DFT results

Lu2Te3 in R-3m / r²SCAN+D3(BJ) / cell volume per atom 34.9 Å3/atom